First-principles data

r²SCAN predicts that tetragonal Ni5GeSi (No. 123) (under biaxial strain of +2% in the (110) plane, other dimensions fixed) has a mean distance to the nearest neighbour of 2.360 Å, a shortest distance from Ni to its first shell of neighbours of 2.294 Å and a longest distance from Ni to its first shell of neighbours of 2.771 Å.
HSE06 gives orthorhombic V11Fe (No. 71) (remark: doubtful: it relaxed to a cell whose proportions differ from the given one's by over 8%) a density of states within about 0.4 eV of the Fermi level of 0.917 states/eV per atom.